Calculated properties

| Crystal | Space group | Case | Method | Remark | Result |
|---|---|---|---|---|---|
| K2NiF4-type Ca2SiO4 | - | - | rev-vdW-DF2 | - | frequency of the lowest Γ-point optical mode (negative values denote imaginary frequencies) 197.7 cm-1 |
| ordered Hg0.5Zn0.5S | R3m | - | r2SCAN meta-GGA | - | computed bandgap energy 0.79 eV |
| CuLuGe | P6_3/mmc | in the LuCuSi lattice | r2SCAN meta-GGA | - | frequency of the lowest Γ-point optical mode (negative values denote imaginary frequencies) -65.01 cm-1 |
| GaFrO2 | I-42d | in the FrInO2 lattice | GGA-PBEsol | without LO-TO splitting | highest phonon wavenumber at q = 0 (without LO–TO splitting) 687 cm-1 |
| NbTaGeSi3 | P4mm | - | SevenNet-0 (machine-learned potential) | - | volume per atom 15.5 Å^3/atom |
| MnNb8 | I4/mmm | - | SevenNet-0 (machine-learned potential) | - | bulk modulus B0 177 GPa |
| In2AgNb | P4/mmm | - | HSE06 hybrid DFT | - | frequency of the lowest Γ-point optical mode (negative values denote imaginary frequencies) 104.9 cm-1 |
| Al2Ga3AsSb4 | Imm2 | uniaxial strain ∥ [010]: +0.75% | r2SCAN meta-GGA | - | volume per atom 27.9 Å^3/atom |